{"formula": "wurtzite AlN", "case": "substitutional Pd on the Al site (Pd_Al), charge +2, spin 1/2, about Cs symmetry, nucleus: Al with 4 N at 1.86 to 1.90 Å, 3.21 Å from the atom with the most spin, mean of 2 alike", "xc": "HSE06", "remark": "the isotropic part lacks core polarization", "isotropic ²⁷Al hyperfine coupling a [MHz]": -4.40, "axial ²⁷Al hyperfine coupling b (A∥ = a + 2b) [MHz]": 1.62}
{"formula": "MoP", "sg": "P-6m2, no. 187", "case": "solute Li atoms, element-rich limits at μ_i = μ_i(pure element) or where a vacancy formation energy reaches zero, other compounds neglected", "xc": "PBEsol on r²SCAN geometries", "remark": "not checked against measurements", "equilibrium activation energy of diffusion as an interstitial, from its most stable site (Mo-rich) [eV]": 2.81, "equilibrium activation energy of diffusion as an interstitial, from its most stable site (P-rich) [eV]": 4.34}
{"formula": "α-cristobalite SiO2(101) with 4.9 single silanols per nm²", "case": "reaction O-B(OMe)2* + H2O → O-B(OH)(OMe)* + MeOH (co-reactant's ligand exchange; following O-H* + B(OMe)3 → O-B(OMe)2* + MeOH; the grafted B is bonded to one O of the surface), 1.63 nm² cell", "xc": "transition-state theory on RPBE//r²SCAN+rVV10", "remark": "r2SCAN+rVV10 missed its lab check on barriers; a higher saddle may lie on the way", "log10 of the rate constant of crossing the barrier in s⁻¹ (from the adsorbed state, 300 °C)": 4.1, "log10 of the rate constant of crossing the barrier in s⁻¹ (from the adsorbed state, 400 °C)": 5.2}
{"formula": "the reaction BOC(CF3)(CHC(CF3)(O))* → hfac* + B* on Rh(100)", "case": "hfac: hexafluoroacetylacetonate", "xc": "optB88-vdW//rev-vdW-DF2", "remark": "the same calculation in rev-vdW-DF2 missed its lab check", "activation barrier from the adsorbed reactant [eV]": 1.08}
{"formula": "alpha-Al2O3", "case": "substitutional Pt on the Al site (Pt_Al), defect charge -3, Pt relaxes away from the ideal site", "xc": "r2SCAN", "distance from Pt to O (the 4th nearest O among the neighbors of Pt and of its starting site) [Å]": 2.69, "stretching force constant between Pt and O (the 4th nearest O among the neighbors of Pt and of its starting site) [eV/Å²]": 3.1, "distance from Pt to O (the 5th nearest O among the neighbors of Pt and of its starting site) [Å]": 2.94, "stretching force constant between Pt and O (the 5th nearest O among the neighbors of Pt and of its starting site) [eV/Å²]": 1.3, "distance from Pt to O (the 6th nearest O among the neighbors of Pt and of its starting site) [Å]": 2.98, "stretching force constant between Pt and O (the 6th nearest O among the neighbors of Pt and of its starting site) [eV/Å²]": 0.8}
{"formula": "clean Si(100)-p(2×2) with buckled dimers", "case": "I atom (bonded to Ti, and to Si of the surface; one of 3 alike) of intact adsorbed TiI4, coverage = 0.85/nm2", "xc": "HSE06 ΔSCF on r²SCAN+rVV10 geometries", "remark": "its lab check passed, but had no case like this; at best metastable, as a reacted form is lower; less sure, as electrons probably drifted into a level that the hole pulls down", "core-level I 3d5/2 binding energy (from the vacuum level of the adsorbate-free surface, calibrated to one measured line) [eV]": 625.15}
{"formula": "atomic H on Ru (0001) pre-dosed with Me-amd at 1.9 nm⁻²", "case": "1.59 nm² cell, Me-amd: N,N'-dimethylacetamidinate", "xc": "r²SCAN+rVV10//rev-vdW-DF2", "remark": "the same calculation in rev-vdW-DF2 missed its lab check on clean surfaces", "formation energy (against H2(g)) [eV]": -0.56}
{"formula": "bixbyite In2O3", "sg": "Ia-3, no. 206", "case": "substitutional Mo on the In site next to a vacant In site (Mo_In–Va_In), charge +1, spin 1/2, on the In site with 6 O at a mean 2.18 Å and the In site with 6 O at a mean 2.19 Å, about C1 symmetry, nucleus: In with 6 O at 2.07 to 2.30 Å, 2.3 Å from the atom with the most spin", "xc": "HSE06", "remark": "this charge is never the stable one", "quadrupole coupling eQVzz/h of ¹¹⁵In [MHz]": 106, "field-gradient asymmetry η": 0.54, "net spin on the atom (in its Voronoi cell) [electrons]": -0.006, "net s spin on the atom (in its PAW sphere) [electrons]": -0.006, "net p spin on the atom (in its PAW sphere) [electrons]": -0.005, "net d spin on the atom (in its PAW sphere) [electrons]": 0.002}
{"formula": "monoclinic HfO2", "sg": "P21/c", "case": "Nb on Hf's site next to interstitial N, charge -1, spin 1/2, about C1 symmetry, nucleus: N with 1 O at 1.43 Å, 1 Nb at 2.10 Å and 2 Hf at 2.12 to 2.18 Å, part of the defect, 2.1 Å from the atom with the most spin", "xc": "HSE06", "remark": "this charge is never the stable one", "net p spin on the atom (in its PAW sphere) [electrons]": -0.002}
{"formula": "CH3OH* on F-precovered Mo(321), 10.8 F nm⁻²", "case": "simulation cell of 1.11 nm² in the surface plane", "xc": "rev-vdW-DF2", "net Bader charge on the adsorbate [e]": 0.11, "work function change on adsorption [eV]": -0.74, "highest harmonic wavenumber of the adsorbate [cm-1]": 3103}
{"formula": "AlClF2* → AlClF* + F* over the clean Al-terminated D023-ZrAl3(110) surface", "xc": "r²SCAN+rVV10//rev-vdW-DF2", "remark": "this method puts whole depositions too far uphill", "reaction energy (each species adsorbed separately) [eV]": 0.32}
{"formula": "heavily O-doped GaAlAs2 (P-4m2) with 1.56% substitution on the As sublattice (3.4×10²⁰ cm⁻³)", "case": "ordered alloy, periodic array of neutral dopants, at the undoped r2SCAN lattice, site symmetry mm2, no spin-orbit coupling", "xc": "LAK on r²SCAN geometries", "remark": "not checked against measurements; another form is close in energy, and other methods may prefer it", "magnetic moment per dopant [μB]": 1, "magnetic moment on O [μB]": 0.06, "magnetic moment on O's neighbors [μB]": 0.27}
{"formula": "HF2⁻-induced splitting of WO2(OH)-OWO2OH (WO3 model cluster) at its W–O bond under aqueous conditions", "case": "1 further explicit water, etchant at 1 mol/L, an alternative to the lowest path found, direct path with no adduct", "xc": "ωB97M-V/SMD//B3LYP-D4", "remark": "this method missed its lab check; the metal has fewer neighbors than in many solids, so may react far more easily than its film; the metal may hold too few waters; with so few waters the barrier may be far off; ωB97M-V's barriers on metals are below measured ones; forms with a further bridge, which can be much lower, were left out", "Gibbs energy barrier at 25 °C (largest rise from the reactants or any minimum reached first) [kJ/mol]": 13.0}
{"formula": "first transition state in the aqueous cleavage of the W-O bond of WO2(OH)-OWO2OH (a cluster model of WO3) by oxalic acid", "case": "3 further explicit waters, etchant at 1 mol/L, a path on which the metal first binds the new group; at this point: W-O forms", "xc": "ωB97M-V/SMD//B3LYP-D4", "W-O Wiberg bond order (bond to the leaving group)": 0.83, "intrinsic atomic orbital charge on the central W [e]": 2.12, "intrinsic atomic orbital charge on the leaving O [e]": -0.80, "W-O Wiberg bond order (forming bond)": 0.05}
{"formula": "a regular Si atom (as a self-trapping site) near the interface of Si4O5N2 on Si(001)", "case": "1.8 Å into the amorphous Si4O5N2 from interface 1, at a site bonded to 4 N, Fermi level at the VBM of Si", "xc": "HISS", "remark": "one site in one model; not checked against measurements", "formation energy from the neutral site as built (charge 0) [eV]": 0.00}
{"formula": "clean W(110)", "case": "ordered monolayer of the carboxylic acid C7H5F9O2 (R-COOH → RCOO* + ½ H2, R = 1H,1H,2H,2H-perfluorohexyl), grafting density 3.54 molecules/nm², 1 per simulation cell", "xc": "optB88-vdW on rev-vdW-DF2 geometries", "remark": "this kind of calculation missed its lab check; such changes were mostly too negative; noisy by about 0.05 eV; a carboxylate has bent over, and binds through its carbon too", "change in work function on coating [eV]": 0.87}